Calculated properties

Task: estimate the r2SCAN+SOC result for Zr3Bi2Sb (Cmcm) (-4.5% strain applied along the [010] axis).
Answer: density of states N(E) averaged over approximately EF ± 0.4 eV 0.593 states/eV per atom